Relaxed structures from a DFT study of Ca on Ga's site next to Cd on Ga's site in GaN (P63mc)

They can include metastable forms, forms that only their symmetry keeps from distorting, and reference structures, such as a clean host or a free molecule. Many lattices were held, and may come from another functional. Learned potentials proposed many of the starting structures, and made any amorphous part.

A supercell with the defect (1 Ca, 1 Cd, 76 Ga and 78 N atoms, charge +1, net moment 3 μB), relaxed in HSE06:
156
Lattice="11.1438 -2.7574 5.1846 -1.592 -8.2721 10.3692 6.3679 -5.5148 -10.3692" pbc="T T T"
N 7.955 -6.457 -8.383
Ga 6.349 -7.355 -7.771
N 9.535 -7.365 -5.812
N 12.672 -7.364 -5.825
N 6.36 -7.348 -5.821
N 4.767 -4.608 -5.807
Ga 6.382 -9.183 -5.214
Ga 4.769 -6.436 -5.185
Ga 7.955 -6.438 -5.179
Ga 11.116 -6.441 -5.175
N 6.388 -9.18 -3.258
N 9.565 -9.186 -3.228
N 12.733 -9.192 -3.236
N 15.914 -9.195 -3.234
N 4.777 -6.449 -3.228
N 7.966 -6.436 -3.226
N 11.141 -6.437 -3.225
N 3.199 -3.72 -3.231
N 6.374 -3.688 -3.238
Ga 4.729 -9.998 -2.727
Ga 7.97 -10.077 -2.583
Ga 11.155 -10.116 -2.595
Ga 14.325 -10.107 -2.602
Ga 12.735 -7.357 -2.593
Ga 15.925 -7.356 -2.581
Ga 6.376 -7.341 -2.603
Ga 9.555 -7.344 -2.587
Ga 4.797 -4.614 -2.597
Ga 7.964 -4.595 -2.6
N 4.776 -9.698 -0.771
N 11.14 -4.604 -0.653
N 7.962 -10.123 -0.629
N 11.147 -10.113 -0.639
N 14.319 -10.096 -0.65
N 9.554 -7.356 -0.635
N 3.165 -7.303 -0.643
N 6.387 -7.319 -0.646
N 12.732 -7.348 -0.639
N 4.792 -4.608 -0.643
N 7.966 -4.591 -0.646
N 3.219 -1.89 -0.638
N 6.649 -13.033 -0.549
Ca 4.772 -11.867 -0.142
Ga 11.186 -11.945 0.011
Ga 14.316 -11.926 -0.031
Ga 9.574 -9.186 0.008
Ga 12.734 -9.181 -0.004
Ga 6.458 -9.109 0.044
Ga 4.783 -6.426 0.003
Ga 7.983 -6.409 0.006
Ga 11.147 -6.435 -0.001
Ga 14.332 -6.447 0
Ga 3.203 -3.714 0.005
Ga 6.375 -3.679 0
Ga 8.096 -11.945 0.065
Ga 1.63 -1.043 0.058
N 14.265 -11.883 1.92
N 9.549 -3.689 1.932
N 9.525 -14.708 1.956
N 7.976 -11.945 1.991
N 11.134 -11.941 1.961
N 3.188 -9.198 1.951
N 6.373 -9.195 1.966
N 9.546 -9.194 1.956
N 12.713 -9.174 1.95
N 1.588 -6.44 1.965
N 4.779 -6.443 1.951
N 7.958 -6.439 1.953
N 11.133 -6.447 1.953
N 3.189 -3.689 1.954
N 6.363 -3.682 1.953
N 4.785 -11.951 2.091
Ga 6.365 -12.875 2.62
Ga 9.56 -12.879 2.615
Ga 12.719 -12.866 2.582
Ga 4.779 -10.124 2.629
Ga 7.964 -10.111 2.62
Ga 11.137 -10.109 2.598
Ga 14.302 -10.07 2.583
Ga 3.191 -7.357 2.588
Ga 6.368 -7.352 2.605
Ga 9.539 -7.362 2.599
Ga 12.73 -7.349 2.595
Ga 1.593 -4.592 2.58
Ga 4.778 -4.605 2.595
Ga 7.951 -4.601 2.596
Ga 11.109 -4.619 2.606
Ga 3.18 -1.855 2.611
Ga 6.33 -1.845 2.596
N 14.121 -15.737 4.468
N 12.733 -12.875 4.544
N 1.61 -10.125 4.531
N 3.197 -7.368 4.531
N 6.365 -7.371 4.548
N 9.548 -7.364 4.549
N 12.729 -7.345 4.55
N 1.597 -4.59 4.528
N 4.767 -4.61 4.546
N 7.931 -4.64 4.543
N 6.383 -12.88 4.573
N 9.552 -12.874 4.562
N 4.778 -10.104 4.574
N 7.96 -10.113 4.563
N 11.139 -10.114 4.552
N 11.139 -4.595 4.552
Ga 1.622 -6.427 5.133
Ga 12.676 -14.739 5.18
Ga 4.777 -11.959 5.167
Ga 7.961 -11.953 5.195
Ga 11.133 -11.952 5.192
Ga 14.232 -11.863 5.211
Ga 3.186 -9.198 5.188
Ga 6.367 -9.198 5.198
Ga 9.549 -9.197 5.196
Ga 12.705 -9.169 5.196
Ga 7.95 -6.454 5.187
Ga 4.782 -6.443 5.18
Ga 11.13 -6.438 5.188
Ga 3.188 -3.683 5.184
Ga 6.359 -3.686 5.177
Ga 9.507 -3.698 5.181
N 12.729 -14.715 7.134
N 7.966 -11.949 7.144
N 11.149 -11.949 7.148
N 3.19 -9.203 7.144
N 6.373 -9.197 7.146
N 1.793 -6.35 7.068
N 4.813 -6.436 7.132
N 7.969 -6.436 7.138
N 11.144 -6.435 7.137
N 9.555 -9.193 7.15
Cd -0.036 -7.347 7.692
Ga 9.551 -12.872 7.768
Ga 12.741 -12.886 7.769
Ga 1.636 -10.172 7.788
Ga 4.788 -10.129 7.771
Ga 7.961 -10.115 7.777
Ga 11.138 -10.113 7.79
Ga 3.253 -7.376 7.787
Ga 6.389 -7.361 7.772
Ga 9.554 -7.351 7.773
N 4.775 -10.123 9.721
N 7.949 -10.113 9.726
N 3.252 -7.369 9.733
N 6.382 -7.356 9.719
N 9.553 -7.334 9.728
N 11.134 -10.108 9.771
Ga 11.155 -11.985 10.322
Ga 7.964 -11.949 10.356
Ga 3.196 -9.209 10.377
Ga 6.353 -9.19 10.355
Ga 9.508 -9.165 10.366
N 11.169 -12.173 12.254
N 6.289 -9.174 12.295
N 9.346 -9.067 12.315
Ga 7.838 -10.126 12.941
